First-principles data

Compound & System & Method & Remark & Al 2p3/2 core-electron binding energy (CEBE) from the adsorbate-free substrate's vacuum level on a scale anchored to one measured line [eV] \\
\hline
bare (0001) surface of α-Al$_2$O$_3$ & surface Al atom (bonded to 3 O, and to I of the adsorbate; 0.5 Å above the adsorbate-free surface's top heavy atom) beside reacted HI (split into I (on Al) and H (on O)), surface concentration Γ = 0.73 nm⁻² & r2SCAN ΔSCF on r2SCAN+rVV10 geometries & its lab check passed, but had no case like this; its calibration, in a metal, may not carry over; other products may be lower & 78.61 \\